Computed values

| formula | case | method | remark | result |
|---|---|---|---|---|
| bilayer of H-WSTe (Te-W-S from the bottom) on WSe2 in AbA BcB stacking | stacking sequence read from the bottom up, capital letters denote anions, lattice-matched by strain | optB86b-vdW | not checked against measurements; sensitive to the choice of valence shells | d$_{int}$ (distance between the layers' facing atomic planes) 3.424 Å |
| 2L BN (parallel, Ab/Bc) | +2% equibiaxial strain, bottom-up stacking notation, uppercase anions | LDA | not checked against measurements | d$_{int}$ (distance between the layers' facing atomic planes) 3.218 Å; potential step (top vacuum minus bottom vacuum) 168.8 mV; interlayer shear mode frequency in the rigid-layer approximation 38.5 cm⁻¹; layer-breathing mode (LBM) frequency for rigid layers 82.4 cm⁻¹; ⟨φ⟩_top − ⟨φ⟩_bottom (layer averages of the electrostatic potential at the atoms) 164.1 mV |